DFT results

According to rev-vdW-DF2//r²SCAN+rVV10, the etch step (*O)2Si(OH)2 + HF(g) + HF(g) → (*O)2SiF(OH) + HF(g) + H2O(g) (HF replacing OH, with a second HF as the proton's relay) on hydroxylated α-quartz SiO2(0001) with 9.7 geminal silanols per nm² (1.44 nm² surface cell) (remark: r2SCAN+rVV10 missed its lab check on barriers) has a reaction barrier with respect to the adsorbed reactant of 0.66 eV, an energy of the transition state relative to the isolated reactants of -0.24 eV, a reverse reaction barrier with the products still adsorbed of 0.97 eV and a largest cumulative energy rise from any state to a later one on the reaction and desorption pathway of 1.15 eV.